When Bi$_2$As$_2$Se$_3$O$_4$ (space group Amm2) is calculated with DFT (LDA) (remark: doubtful: it includes the strain energy of another functional's geometry), the energy of mixing from Bi4Se3O4 and As4Se3O4 in the Amm2 structure is 33.04 meV/atom. We ran r²SCAN+rVV10 on BiAs$_3$Se$_3$O$_4$ (space group Amm2) (remark: doubtful: it includes the strain energy of another functional's geometry) and found that its energy of mixing from Bi4Se3O4 and As4Se3O4 in the Amm2 structure is 35.08 meV/atom.